Computed values

Task: estimate the PBEsol result for Cu₂InAlSe₄ [I-4] (+0.75% equibiaxial strain in (001)) (remark: without LO-TO splitting).
Answer: highest Γ-point phonon frequency 336 cm^-1